Calculations on wurtzite boron monophosphide [P6$_{3}$mc] with PBE yield a lowest optical phonon frequency at Γ (imaginary shown as negative) of 215.2 cm⁻¹.

Calculations on RuPt$_{2}$Ni [P4/mmm] (-3.6% [110] uniaxial strain) with PBEsol yield a lowest optical phonon frequency at Γ (imaginary shown as negative) of 107.9 cm⁻¹.

Calculations on fluorite hafnium dioxide (at 8 GPa) with PBE yield a lowest optical phonon frequency at Γ (imaginary shown as negative) of 256.6 cm⁻¹ and an ε$_{∞}$ (isotropic average) of 5.227. Measurements on HfO2 (phase not stated) at ambient pressure find an electronic permittivity of 4 (refractive index squared).

Calculations on orthorhombic iron disulphide with r2SCAN yield a lowest optical phonon frequency at Γ (imaginary shown as negative) of 211.7 cm⁻¹.

With EAM (force field), we obtain for TiW [Cmmm] (+2% biaxial strain parallel to (010)) a lowest optical phonon frequency at Γ (imaginary shown as negative) of 102.1 cm⁻¹.

Calculations on NbBi [I4$_{1}$md] (-0.8% biaxial strain parallel to (001)) with PET-MAD-S 1.6 (machine-learned potential) yield a lowest optical phonon frequency at Γ (imaginary shown as negative) of 94.03 cm⁻¹.

With PBE, we obtain for GaInPSb [Pmm2] (-1% biaxial strain in the (001) plane) a lowest optical phonon frequency at Γ (imaginary shown as negative) of 53.39 cm⁻¹.

With PBEsol, we obtain for strontium hafnium oxide [Imma] a lowest optical phonon frequency at Γ (imaginary shown as negative) of 72.48 cm⁻¹, an ε$_{∞}$ (isotropic average) of 4.435 and a long-wavelength refractive index n$_{∞}$ averaged over polarisation directions of 2.106.

Calculations on LiSbO$_{2}$ [P4mm] (+0.8% [110] uniaxial strain) with rev-vdW-DF2 yield a lowest optical phonon frequency at Γ (imaginary shown as negative) of 242.4 cm⁻¹.

With SevenNet-0 (machine-learned potential), we obtain for La$_{2}$Ti$_{3}$AuSi$_{4}$ [P$\bar{4}$m2] a lowest optical phonon frequency at Γ (imaginary shown as negative) of 60.34 cm⁻¹.

Calculations on ordered InAs$_{0.75}$P$_{0.25}$ [P$\bar{4}$3m] (+0.8% biaxial strain parallel to (001)) with PBE yield a lowest optical phonon frequency at Γ (imaginary shown as negative) of 50.96 cm⁻¹.

With PBEsol, we obtain for half-Heusler ScPdSb [F-43m] (+0.75% biaxial strain in the (110) plane) a lowest optical phonon frequency at Γ (imaginary shown as negative) of 169.8 cm⁻¹.

Calculations on BCT-zinc monoxide with PBE yield a lowest optical phonon frequency at Γ (imaginary shown as negative) of 54.39 cm⁻¹.

With MACE-MPA-0 (machine-learned potential), we obtain for LaScAl$_{2}$O$_{6}$ [I$\bar{4}$2m] a lowest optical phonon frequency at Γ (imaginary shown as negative) of -223.8 cm⁻¹.

Calculations on TaSiC$_{2}$ [P6$_{3}$mc] with MACE-MPA-0 (machine-learned potential) yield a lowest optical phonon frequency at Γ (imaginary shown as negative) of 57.48 cm⁻¹.

With PET-OMAD-S (machine-learned potential), we obtain for ordered Mg$_{0.5}$Cd$_{0.5}$WO$_{3}$ [R3] a lowest optical phonon frequency at Γ (imaginary shown as negative) of -174.9 cm⁻¹.